First-principles data

α-cristobalite SiO2(101) with 4.9 single silanols per nm², band of the O-H stretch of weakly hydrogen-bonded OH bonded to Si (the higher in wavenumber of 2 such; one mode per cell) at the reacting site before the step In-O-H* + HfCl4 → In-O-HfCl3* + HCl (earlier: InMe3 binds at O-H and loses Me as CH4, then H2O replaces the grafted group's Me with OH, releasing CH4 (twice)), 1.6 nm² cell; GGA-PBEsol (remark: not checked against measurements); infrared intensity (per cell, field normal to the surface): 2.0 km/mol